{"formula": "Si(100)-(2×1) with every dimer capped by one OH and one H, the OH groups aligned on one side of the row", "case": "surface Si atom (bonded to O and 2 Si, and to C of the adsorbate; 1.4 Å below the adsorbate-free surface's top heavy atom) beside reacted NiCp2 (inserted into a surface Si-Si bond), areal coverage of 0.85 per square nanometer", "xc": "PBEsol ΔSCF on r2SCAN+rVV10 geometries", "remark": "its lab check passed, but had no case like this; the surface is metastable, as it has a lower form; other products may be lower", "BE(Si 2p3/2) relative to E_vac of the surface prior to adsorption (single-line experimental calibration) [eV]": 104.62, "Si 2p3/2 BE shift from the substrate signal [eV]": 0.91}
{"formula": "bare β-Si3N4(0001)", "case": "surface Si atom (bonded to 3 N and H; 0.4 Å below the adsorbate-free surface's top heavy atom) beside reacted SiHMe3 (split into C2H7Si (on N and Si) and CH3 (on Si)), coverage 0.67 per nm²", "xc": "PBEsol ΔSCF on r2SCAN+rVV10 geometries", "remark": "its lab check passed, but had no case like this; the surface is metastable, as it has a lower form; other products may be lower", "BE(Si 2p3/2) relative to E_vac of the surface prior to adsorption (single-line experimental calibration) [eV]": 106.86, "Si 2p3/2 BE shift from the substrate signal [eV]": 0.13}